First-principles data

At the r2SCAN with HSE06 band edges level, the interface between La2Ni3 and Ge(111) (remark: this method failed its lab check) shows an n-type SBH of 0.49 eV and a p-type SBH of 0.16 eV.
According to r2SCAN+rVV10 with HSE06 band edges, the Cd(0001)/scheelite-structured LiYF4(112) interface has an n-type SBH of 3.63 eV.
According to r2SCAN+rVV10 with HSE06 band edges, TiN(001) on ZrO2(101) (tetragonal zirconia structure) has an n-type SBH of 1.22 eV. As measured, TiN on ZrO2 has a Schottky barrier for electrons of 2 eV (film, in ZrO2/SrO/ZrO2 capacitor stack, approximate, internal photoemission).
At the r2SCAN+rVV10 with HSE06 band edges level, monolayer PtS2 on Cr(110) (remark: this method failed a lab check: a barrier's change between two contacts, against spectra) shows an n-type SBH of 1.381 eV and a p-type SBH of 1.269 eV.
According to r2SCAN+rVV10 with HSE06 band edges, NbSe2/1L-SnS (remark: this method failed a lab check: a barrier's change between two contacts, against spectra) has an n-type SBH of 1.87 eV and a p-type SBH of 0.268 eV.
At the r2SCAN with HSE06 band edges level, CoGa on β-Ga2O3(001) (remark: this method failed its lab check) shows an n-type SBH of 1.08 eV and a p-type SBH of 3.11 eV.
According to r2SCAN with HSE06 band edges, the interface between α-FeSi2 and InGaP2(110) (remark: this method failed a lab check: a barrier's change between two contacts on one III–V crystal; this method failed a lab check: a barrier's change between two nitrides or other such compounds on Si or Ge) has an n-type SBH of 0.93 eV and a p-type SBH of 0.80 eV.
At the r2SCAN+rVV10 with HSE06 band edges level, a monoclinic Pt3Si(110)/orthorhombic Si2N2O(110) Schottky contact (remark: this method failed a lab check: a barrier's change between two metals on one substrate) shows an n-type SBH of 4.59 eV and a p-type SBH of 2.06 eV.
According to r2SCAN+rVV10 with HSE06 band edges, Os(0001)/1L-ZrSe2 (remark: the sheet didn't stay whole; this method failed a lab check: a barrier's change between two contacts, against spectra) has an n-type SBH of 0.448 eV and a p-type SBH of 0.594 eV.
According to r2SCAN+rVV10 with HSE06 band edges, a hexagonal MoC(10-10)/cubic InP(110) Schottky contact (remark: this method failed a lab check: a barrier's change between two metals on one substrate) has an n-type SBH of 0.09 eV and a p-type SBH of 1.30 eV.
At the r2SCAN+rVV10 with HSE06 band edges level, a rock-salt NdTe(100)/cubic Cu3VS4(110) Schottky contact (remark: this method failed a lab check: a barrier's change between two metals on one substrate; 4f levels left out) shows an n-type SBH of 0.53 eV and a p-type SBH of 1.47 eV.
At the r2SCAN with HSE06 band edges level, the interface between YS and GaN(000-1) (remark: this method failed its lab check) shows an n-type SBH of 0.52 eV and a p-type SBH of 2.64 eV.
According to r2SCAN+rVV10 with HSE06 band edges, a cubic Ta3Al2C(110)/cubic ZnSe(110) Schottky contact (remark: this method failed a lab check: a barrier's change between two metals on one substrate) has an n-type SBH of 0.57 eV and a p-type SBH of 1.77 eV.
At the r2SCAN+rVV10 with HSE06 band edges level, a tetragonal ZrH2(101)/rhombohedral GeTe(11-20) Schottky contact (remark: this method failed a lab check: a barrier's change between two metals on one substrate) shows an n-type SBH of 0.70 eV.
According to r2SCAN with HSE06 band edges, Pt2Si on Si(001), with segregated N (remark: this method failed its lab check) has an n-type SBH of 0.70 eV and a p-type SBH of 0.42 eV.
According to r2SCAN+rVV10 with HSE06 band edges, the Ir(111)/wurtzite-structured AlN(11−20) interface has an n-type SBH of 3.23 eV.
According to r2SCAN+rVV10 with HSE06 band edges, the Ag(111)/HfO2(111) (baddeleyite type) interface has an n-type SBH of 1.80 eV.
According to r2SCAN+rVV10 with HSE06 band edges, a hexagonal Hf2S(0001)/α-Cr2O3(0001) Schottky contact (remark: this method failed a lab check: a barrier's change between two metals on one substrate) has an n-type SBH of 0.72 eV and a p-type SBH of 3.83 eV.
At the r2SCAN with hybrid band edges level, the a-Ti0.6Ba0.4O1.6/4H-SiC heterojunction (remark: a learned potential made the glass; this method failed a lab check: barrier for electrons) shows a CBO (barrier for electrons) of 0.336 eV.
According to r2SCAN+rVV10 with HSE06 band edges, a cubic YB6(110)/tetragonal Dy2O2Te(103) Schottky contact (remark: this method failed a lab check: a barrier's change between two metals on one substrate; 4f levels left out) has an n-type SBH of 0.26 eV and a p-type SBH of 1.40 eV.
At the r2SCAN+rVV10 with HSE06 band edges level, a CsCl-type TmTl(111)/rhombohedral InSe(0001) Schottky contact (remark: this method failed a lab check: a barrier's change between two metals on one substrate; 4f levels left out) shows an n-type SBH of 0.59 eV and a p-type SBH of 0.53 eV.
At the r2SCAN+rVV10 with HSE06 band edges level, Ru(0001)/1L-GaSe (remark: this method failed a lab check: a barrier's change between two contacts, against spectra) shows an n-type SBH of 0.904 eV and a p-type SBH of 2.084 eV.
At the r2SCAN with HSE06 band edges level, the interface between NiGe and F-terminated diamond(001) (remark: this method failed its lab check) shows an n-type SBH of 1.67 eV and a p-type SBH of 3.63 eV.
At the r2SCAN+rVV10 with HSE06 band edges level, a trigonal TiTe2(0001)/cubic GaAs(110) Schottky contact (remark: this method failed a lab check: a barrier's change between two metals on one substrate) shows an n-type SBH of 0.98 eV and a p-type SBH of 0.32 eV.
According to r2SCAN+rVV10 with HSE06 band edges, the Bi(0001)/BaO-terminated cubic perovskite-structured BaSnO3(001) interface has an n-type SBH of 0.47 eV.
According to r2SCAN with HSE06 band edges, the interface between Pt2Si and InAlAs2(001) (remark: this method failed a lab check: a barrier's change between two contacts on one III–V crystal; this method failed a lab check: a barrier's change between two nitrides or other such compounds on Si or Ge) has an n-type SBH of 0.78 eV and a p-type SBH of 0.58 eV.
According to r2SCAN+rVV10 with HSE06 band edges, a rock-salt TbAs(100)/cubic RuSi(100) Schottky contact (remark: this method failed a lab check: a barrier's change between two metals on one substrate; 4f levels left out) has an n-type SBH of 0.43 eV and a p-type SBH of 0.26 eV.
At the r2SCAN+rVV10 with HSE06 band edges level, a cubic ZrN(100)/tetragonal CdZnTe2(001) [zincblende (100)] Schottky contact (remark: this method failed a lab check: a barrier's change between two metals on one substrate) shows an n-type SBH of -0.03 eV and a p-type SBH of 1.56 eV.
According to r2SCAN+rVV10 with HSE06 band edges, Fd-3m YNi2(100) on Pnma Ca2Sn(001) (remark: this method failed a lab check: a barrier's change between two metals on one substrate) has an n-type SBH of 0.42 eV and a p-type SBH of -0.04 eV.
At the r2SCAN+rVV10 with HSE06 band edges level, the Au(001)/paratellurite-structured TeO2(101) interface shows an n-type SBH of 1.68 eV.
According to r2SCAN with HSE06 band edges, TaMoN on Cd2SeTe(110) (remark: this method failed its lab check) has an n-type SBH of -0.02 eV and a p-type SBH of 1.12 eV.
According to r2SCAN with HSE06 band edges, the interface between Ti3AlC2 and ZnO(10-10) (remark: this method failed its lab check) has an n-type SBH of -0.30 eV and a p-type SBH of 2.80 eV.